Computed values

| Compound | Space group | System | Method | Vertical relaxation of surface strontium (negative towards the centre of the slab) [angstrom] |
|---|---|---|---|---|
| (111)-oriented Pt2Sr3O6 surface | C2/c, No. 15 | terminated by Sr over Sr and 2 O | DFT-r2SCAN | -0.27 |